Q: What does perturbation theory (r2SCAN) give for ordered Ga₀.₅Al₀.₅N (Pmc2₁, orthorhombic) (temperature: 300, bands: hse06, carriers: holes, doping: 19)?
A: The high-frequency dielectric constant used as input to AMSET is 4.8.

Q: What does perturbation theory (r2SCAN) give for BiGeTe3 (R-3) (temperature: 900, bands: hse06, carriers: holes, doping: 19)?
A: The high-frequency dielectric constant used as input to AMSET is 14.9.

Q: What does perturbation theory (r2SCAN) give for LiHfPdIn (F4̄3m, cubic) (temperature: 600, bands: hse06, carriers: holes, doping: 19)?
A: The high-frequency dielectric constant used as input to AMSET is 19.4.

Task: estimate the perturbation theory (r2SCAN) result for CsInSb₂As₂ (C222₁, orthorhombic) (temperature: 600, bands: hse06, carriers: electrons, doping: 19).
Answer: high-frequency dielectric constant used as input to AMSET 9.1

Q: What does perturbation theory (r2SCAN) give for BeH2 (P42/mnm) (temperature: 300, bands: hse06, carriers: electrons, doping: 19)?
A: The high-frequency dielectric constant used as input to AMSET is 5.5.

Task: estimate the perturbation theory (r2SCAN) result for In2Se3 (C2) (temperature: 600, bands: hse06, carriers: electrons, doping: 19).
Answer: high-frequency dielectric constant used as input to AMSET 8.7

Q: What does perturbation theory (r2SCAN) give for Cu₂CdP₈ (P1, triclinic)?
A: The high-frequency dielectric constant used as input to AMSET is 12.5.

Q: What does perturbation theory (r2SCAN) give for OsW2Te4 (P1)?
A: The high-frequency dielectric constant used as input to AMSET is 17.4.